{"formula": "orthorhombic BaPbZr2O6", "sg": "Amm2", "xc": "DFT (PBEsol)", "unit-cell parameter a [Å]": 8.317, "lattice parameter b [Å]": 5.881, "c lattice constant [Å]": 5.952, "density [g/cc]": 7.106, "avg. NN distance rNN [Å]": 2.161, "minimum first-shell coordination distance d_min of O [Å]": 2.040}
{"formula": "HfMoSe4", "case": "two-dimensional (2D) nanosheet", "xc": "r2SCAN meta-GGA", "remark": "doubtful: it includes the strain energy of another functional's geometry", "E_f [eV atom⁻¹]": -0.92}